DFT results

- TiPd2 [I4/mmm], +1% [100] uniaxial strain: LAK (remark: doubtful) energy relative to the unstrained cell -1.236 meV/atom
- cubic BN, +2.4% [001] uniaxial strain: non-SCC DFTB (tight binding) energy relative to the unstrained cell 6.925 meV/atom, uniaxial stress, positive in tension 14.44 GPa
- Si3Ge7 [R3m], +2% biaxial strain in the (0001) plane: Tersoff (force field) energy relative to the unstrained cell 10.19 meV/atom, mean in-plane stress, positive in tension 3.627 GPa
- Hg2Zn3S2Te3 [R3m], +1.5% shear strain between [1-100] and [11-20]: PET-OMAD-S (machine-learned potential) energy relative to the unstrained cell 0.379 meV/atom, shear stress 0.305 GPa
- ordered Cs0.5Rb0.5AuTeSe2 [C2], +1% [100] uniaxial strain: r²SCAN energy relative to the unstrained cell 0.264 meV/atom, uniaxial stress, positive in tension 0.251 GPa
- LaLiSTe [R-3m], (10-10)-plane biaxial strain: -0.75%: r²SCAN energy relative to the unstrained cell 0.668 meV/atom, mean in-plane stress, positive in tension -0.515 GPa
- Mo2SSe2Te [R3m], -2.4% biaxial strain in the (0001) plane: rVV10 energy relative to the unstrained cell 15.54 meV/atom, mean in-plane stress, positive in tension -4.963 GPa
- MgInGaO4 [R3m], -3% biaxial strain parallel to (0001), zero out-of-plane strain: r²SCAN energy relative to the unstrained cell 29.70 meV/atom, mean in-plane stress, positive in tension -14.23 GPa
- AlN, (11-20)-plane biaxial strain: -0.8%: GGA-PBEsol energy relative to the unstrained cell 1.688 meV/atom, mean in-plane stress, positive in tension -3.158 GPa
- ordered PbS0.6Se0.4 [R-3m], -4.5% [0001] uniaxial strain, lateral dimensions fixed: r²SCAN energy relative to the unstrained cell 14.56 meV/atom, uniaxial stress, positive in tension -3.796 GPa
- BeCdSe2 [Cm], (010)-plane biaxial strain: -2.25%: GGA-PBEsol energy relative to the unstrained cell 8.530 meV/atom, mean in-plane stress, positive in tension -2.792 GPa
- anatase (TiO2), +1.5% [110] uniaxial strain, lateral dimensions fixed: Buckingham (force field) energy relative to the unstrained cell 2.419 meV/atom, uniaxial stress, positive in tension 4.487 GPa